Computed values

amorphous In-Ga-Zn oxide (In:Ga:Zn = 2:1:3), Ga atom (bonded to 4 O; 2.30 Å from the defect) at interstitial H (charge -1; as a hydroxyl; nearest metals Ga at 2.3 Å, Zn at 2.6 Å, Ga at 2.6 Å, In at 2.8 Å and In at 2.8 Å)
functional: r²SCAN
remark: not checked against measurements; a learned potential made the glass; metals trap two of the electrons, and in HSE06 such forms are almost never as stable as charge +1; includes a lasting rearrangement of the glass; without the cell's charged background, about 0.2 eV higher per unit of positive charge; with the core hole its sign may differ
initial-state contribution to the Ga 1s binding energy shift from the average over Ga atoms in the defect-free film: -0.15 eV
initial-state contribution to the Ga 1s binding energy shift, referenced to the same atom with no defect present: 0.01 eV

CdTe:As (F-43m, N_As = 4.5×10²⁰ cm⁻³, 3.12% of Te sites), periodic array of neutral dopants, at the undoped r2SCAN+rVV10 lattice, no spin-orbit coupling
functional: r²SCAN
remark: the same calculation in HSE06 missed its lab check
rigid-band blue shift of the absorption edge of the undoped host at the same hole density: 0.247 eV
optical mass m<sub>opt</sub> of the pristine host in the rigid-band approximation (RBA) at equivalent hole doping: 0.614 m_0
rigid-band unscreened plasma energy of the pristine host at equal hole density: 1.01 eV

indium zinc oxide (amorphous, 1 In per 3 Zn), Zn atom (bonded to 4 O; 2.79 Å from the defect) at interstitial H (charge +1; as a hydroxyl; nearest metals Zn at 2.2 Å, Zn at 2.5 Å, In at 2.7 Å, In at 2.8 Å and Zn at 2.8 Å)
functional: HSE06 on r2SCAN geometries
remark: such values missed their lab check; a learned potential made the glass
nuclear quadrupole coupling constant C_Q of ⁶⁷Zn: -16.8 MHz

SiO<sub>2</sub>(101) (α-cristobalite, 4.9 single silanols/nm²), band of the bend of OH bonded to Hf and Si (one mode per cell) at the reacting site before the step O-HfBr3* + H → O-HfBr2* + HBr (earlier: HfBr4 binds at O-H and loses Br as HBr), 1.6 nm² cell
functional: r2SCAN+rVV10
remark: such values missed their lab check in r2SCAN+rVV10
harmonic vibrational frequency: 1150 cm^-1
harmonic frequency of the deuterated isotopologue (D replacing H): 873 cm^-1

the aqueous equilibrium [Pt(NH2OH)(H2O)3]²⁺ + NH2OH ⇌ [Pt(NH2OH)2(H2O)2]²⁺ + H2O, ligand, in any protonation state: hydroxylamine
functional: ωB97M-V/SMD//B3LYP-D4 with 12 explicit outer waters
remark: this method missed its lab check; the method's mean absolute error on like measurements is 2.5 log units
log10 K<sub>assoc</sub> at T = 25 °C: 9.0
ΔG° of reaction at 25 °C: -51.5 kJ/mol

amorphous In-Ga-Zn-O (In:Ga:Zn = 3:2:1), In atom (bonded to 6 O; 3.70 Å from the defect) at an O vacancy (charge +2; the missing O was bonded to 2 In, 1 Ga and 1 Zn; nearest metals Ga at 2.0 Å, In at 2.1 Å, Zn at 2.2 Å, In at 2.2 Å and In at 3.4 Å)
functional: HSE06 on r2SCAN geometries
remark: such values missed their lab check, which had only other elements; a learned potential made the glass
¹¹⁵In quadrupolar coupling constant C_Q: 254 MHz

CH<sub>3</sub>C(C)NC adsorbate on the CoAl(110) slab with mixed Al–Co termination and a pre-existing adlayer of 3.3 AlCl units per nm², 0.91 nm² cell
functional: rev-vdW-DF2
remark: this method missed its lab check on clean surfaces; the program warned about an electronic state
change in adsorbate binding energy from the clean surface (positive = weakened, negative = strengthened): -0.15 eV

amorphous In-Ga-Zn-O (In:Ga:Zn = 1:4:1), O atom (bonded to 3 Ga and 1 Zn; 3.49 Å from the defect) at an O vacancy holding two H (charge +2; as one H on metal and a hydroxyl; the missing O was bonded to 3 Ga and 1 Zn; nearest metals Ga at 1.8 Å, Ga at 2.0 Å, Ga at 2.4 Å, Zn at 2.7 Å and Ga at 3.5 Å)
functional: LAK on r2SCAN geometries
remark: such values missed their lab check; a learned potential made the glass
¹⁷O NMR quadrupolar coupling parameter C_Q: -3.25 MHz

one Ta adatom on the Rh(111) surface biaxially compressed by 1.5%
functional: transition-state theory on PBEsol
remark: not checked against measurements
rate constant k<sub>hop</sub>(25 °C) per path, easiest direction: 530000 s⁻¹
rate constant k<sub>hop</sub>(100 °C) per path, easiest direction: 1.1e+07 s⁻¹
rate constant k<sub>hop</sub>(250 °C) per path, easiest direction: 3.8e+08 s⁻¹
rate constant k<sub>hop</sub>(400 °C) per path, easiest direction: 2.6e+09 s⁻¹

monoclinic ZrO<sub>2</sub>, Nb-Ge pair (Nb<sub>Zr</sub>–Ge<sub>Zr</sub>), charge -2, spin 1/2, about C1 symmetry, nucleus: Nb with 7 O at 2.00 to 2.28 Å, part of the defect and with the most spin
functional: DD-PBE0 on HSE06 geometries
remark: transition-metal guests' couplings missed their lab check; the orbital term is left out, and may be large
anisotropic hyperfine constant b of ⁹³Nb (A∥ = a + 2b): -94.9 MHz

interstitial H in amorphous In-W-Zn-O with an In:W:Zn atomic ratio of 3:1:2
functional: HISS
remark: a learned potential made the glass; not checked against measurements; single trapped electrons weren't searched, and may be lower in hybrids
σ[ε(+1/-1)], site-to-site: 0.26 eV
σ of ε(+1/-1) over sites, after any downhill hop at each charge: 0.28 eV
standard deviation over sites of the (+1/-1) transition level (only hydride configurations counted for charge -1): 0.25 eV

monoclinic Ga<sub>2</sub>O<sub>3</sub>, vacancy-Ca pair (V<sub>Ga</sub>–Ca<sub>Ga</sub>), on the Ga site with 4 O neighbours at a mean 1.84 Å and the Ga site with 6 O neighbours at a mean 2.00 Å, net spin 1 μB at charge -1 and 0 μB at charge -2
functional: DD-r2SCAN
remark: one charge is never the lowest (negative U); the carrier changes its orbital on the way; such barriers missed their lab check, and real ones can be far lower
classical activation energy for electron capture at charge -1, from the CC diagram: 0.05 eV
activation barrier for capture of an electron at charge -1, Marcus model: 0.04 eV

N1 Ti1 [No. 225], adsorbed atomic Cl on the (100) surface, unreconstructed, with the step along [010], on the vicinal (501) surface with terraces 10.5 Å wide, one Cl per 8.4 Å of step, with Cl at the step, bonded to 1 Ti of the step's edge and 1 Ti of the step's foot
functional: PBEsol
height relative to the unrelaxed step edge: 0.45 Å
lateral position relative to the bulk-terminated step edge (lower-terrace side positive): 2.21 Å
shortest chlorine-titanium distance: 2.44 Å

indium zinc oxide (amorphous, 2 In per 1 Zn), O atom (bonded to 3 In and 1 Zn at 2.08 to 2.27 Å), defect-free, quenched sample 5
functional: r2SCAN with semicore states
remark: such values missed their lab check; a learned potential made the glass
¹⁷O NMR quadrupolar coupling parameter C_Q: 1.81 MHz

reaction cyclo[C(CH<sub>2</sub>CH<sub>3</sub>)(SiI<sub>2</sub>)CHCHCHCH]* → cyclo[C(CH<sub>2</sub>CH<sub>3</sub>)(SiI)CHCHCHCH]* + I* on Ni/Si-terminated NiSi(010) (axes b < a < c)
functional: RPBE//rev-vdW-DF2
remark: may include a sideways shift of the top layer, which this method favours
reaction barrier measured from the adsorbed reactant: 0.22 eV

HfO<sub>2</sub>:La (Pca2₁, 6.25% cation-site substitution, 1.56% of O sites vacant for charge balance), (111) film at +3% biaxial strain, one quasi-random Hf30La2O63 cell, uniform polarization reversal through the tetragonal structure
functional: PBEsol
remark: not checked against measurements; probably an upper bound; the tetragonal structure is no minimum here, so the path may pass by others
barrier height for polarization switching: 37.1 meV per formula unit

O2 adsorbed on bare Ru(10-10), coverage 1.09 per nm², intact
functional: rev-vdW-DF2
remark: the same calculation in r2SCAN+rVV10 missed its lab check; at best metastable, as a reacted form is lower in r2SCAN+rVV10
binding energy to the surface (negative if bound): -2.13 eV

the first transition state in the aqueous cleavage of the Si-Ge bond of SiH2-Ge on an edge of a ten-atom cage cut from silicon and capped with H, as on a (100) face, with Si elsewhere (a cluster model of SiGe) by HF2⁻, 3 further explicit waters, etchant at 1 mol/L, associative path; at this point: Si-F forms
functional: B3LYP-D4/C-PCM
length of the Si–Ge bond to the leaving group: 2.467 Å
unsigned wavenumber of the imaginary mode: 111 cm^-1
forming Si–F bond distance: 2.210 Å
bond angle between the attacking and departing groups: 173 degrees

AlN(10-10) with F on all top-layer Al sites and H on all top-layer N sites, one atom per site, recoil ejection of F from the surface, kick along the outward normal to the F atom, which has 1 F-Al bond to the surface and is outermost, 0.93 nm² cell at 0 K, one trajectory after a recoil of 7.99 eV
functional: r2SCAN molecular dynamics
restoring force on the fluorine atom at t = 6.2 fs: 4.05 eV/Å
restoring force on the fluorine atom at t = 13.44 fs: 3.50 eV/Å
restoring force on the fluorine atom at t = 20.64 fs: 2.68 eV/Å
restoring force on the fluorine atom at t = 31.14 fs: 1.62 eV/Å
restoring force on the fluorine atom at t = 44.64 fs: 0.84 eV/Å
restoring force on the fluorine atom at t = 59.64 fs: 0.43 eV/Å

the reaction Al(iPr-amd)(CH3)2* → Al(iPr-amd)(CH3)* + CH3* on Co(0001), iPr-amd: N,N'-diisopropylacetamidinate
functional: RPBE//rev-vdW-DF2
remark: this method puts whole depositions too far uphill
surface reaction energy ΔE, each adsorbate in its own cell: 0.02 eV

Mo atom inserted into amorphous MgAl<sub>2</sub>O<sub>4</sub>, charge +3, mean over cells' lowest sites
functional: r²SCAN
remark: a learned potential made the glass
q<sub>Bader</sub>(Mo): 1.90 e
total magnetic moment: 3 μ_B

Al3 In1 P4 [No. 215], Si atom occupying a P lattice site (Si<sub>P</sub>), an ordered alloy
functional: r2SCAN with HSE06 band edges
remark: this method missed its lab check
highest stable charge state: 1 e
lowest stable net charge: -1 e

H-capped Si<sub>0.5</sub>Ge<sub>0.5</sub>(100)-(2×1) surface (one H per dimer atom) to which 1.6 O per nm² have been added, recoil ejection of SiH from the surface, kick along the outward normal to the group SiH as a whole, which has 2 Si-Ge and 1 Si-O bonds to the surface and whose Si lies 1.36 Å below the highest atom, 1.22 nm² cell at 0 K
functional: r2SCAN+rVV10 on r2SCAN geometries
remark: not checked against measurements
unrelaxed removal energy of neutral SiH (all atoms fixed): 8.29 eV

ScI<sub>3</sub> adsorbate on the Al<sub>3</sub>Sc(111) slab with mixed Al–Sc termination and a pre-existing adlayer of 3.4 CH<sub>3</sub>CH(CH<sub>2</sub>)CH<sub>3</sub> units per nm², 1.16 nm² cell
functional: rev-vdW-DF2
remark: the layer rearranges into a higher form than its reference, and a lower one may exist
net Bader charge of the adsorbate: -0.24 e
adsorption-induced work function shift Δφ: 0.77 eV
highest-frequency harmonic mode of the adsorbate: 274 cm^-1